cubic AlPdV6 (space group Pm-3, no. 200) by r2SCAN meta-GGA => absorption cross section per particle volume (C_abs/V) for a small sphere immersed in water, 400 to 700 nm 11 μm²/μm³, absorption cross section per particle volume (C_abs/V) for a small sphere immersed in water, 700 to 1350 nm 3.1 μm²/μm³
tetragonal Y5GeSi2 (space group I4/mcm, no. 140) by r2SCAN meta-GGA => magnetic moment 0.10 μB per atom
triclinic V2CsBr8 (space group P-1, no. 2) by r²SCAN+U+rVV10 => mean Bader charge on cesium atoms 0.87 e, mean Bader charge on vanadium atoms 1.63 e, mean Bader charge on bromine atoms -0.52 e
monoclinic Ga2O3 by r2SCAN meta-GGA => conduction-band effective mass 0.27 m₀; vs measured: electron mass 0.28 m_e (β, isotropic average, n-type, optical Hall effect)